Computed values

double Sc-for-Ga substitution, as a pair, at the (10-10)-plane 180° domain wall in wurtzite GaN, {10-10} inversion domain boundary, IDB* structure, charge state q = 0, defect at (0.333, 0.667, 0) and (-0.333, 0.333, -0.5) in fractions of the nonpolar parent cell, defect coverage one per 99 Å² by HSE06 on r2SCAN+rVV10 geometries (remark: not checked against measurements) -> defect–wall interaction energy, with attraction counted as positive 0.219 eV, magnitude of the defect energy difference between the two domains 0.000 eV
wurtzite GaN with Zn on 16.7% of the cation sites and Zr on 16.7% of the cation sites, (0001) film at -2% biaxial strain, one quasi-random Ga32Zn8Zr8N48 cell by DFT (LDA) (remark: not checked against measurements) -> stiffened longitudinal acoustic velocity along c 7.20 km/s